DFT (r2SCAN) predicts that a neutral vacancy on the nitrogen sublattice (V_N) (next to 3 In and 3 Y) in YSc2InN4 (R3m, No. 160) (32-atom cell, from the pure elements) has a formation energy of 2.62 eV.